Computed values

[DFT-PBEsol] Ti2TaSb (P4/mmm): bulk modulus B = 149 GPa
[DFT-HSE06] Fr2TlRhF6 (110) (Fm-3m), 9.8 Å slab: valence band maximum below the vacuum level = 6.08 eV